Calculated properties

Task: estimate the r2SCAN result for Ga2Ni2Cr (Cmmm, #65).
Answer: largest atomic moment 2.91 μB, magnetisation 0.00 T and size of the spin polarisation at Fermi level 0.00 %

Q: What does r2SCAN give for Fe4N (P-4m2, #115)?
A: The net moment is 0.00 μB per atom.
Measurements on Fe4N (γ', Pm-3m) find a saturation moment per atom of 1.8 μB (0 K).

Task: estimate the r2SCAN result for NiCo2Si (I-4m2, #119).
Answer: density 8.09 g/cm³, energy above competing phases 75 meV/atom, cohesive energy 4.94 eV/atom and states at Fermi level 0.73 per eV per atom

Task: estimate the r2SCAN result for Sc3Ba4O10 (I4/mmm, #139).
Answer: energy of formation -3.03 eV per atom

Task: estimate the r2SCAN result for GaZnGeN3 (Pna21, #33).
Answer: volume 11.3 Å³ per atom

Q: What does r2SCAN give for Pd7Mn13Si (Imm2, #44)?
A: The calculated band gap is 0.00 eV.

Q: What does r2SCAN+rVV10 give for the (1 0 2) face of BiHgNa (Pnma, #62) (remark: perhaps lowered by a distortion)?
A: The surface energy is 0.36 J/m².

Task: estimate the r2SCAN result for TaAu2F3 (C2/m, #12).
Answer: energy of formation -1.99 eV per atom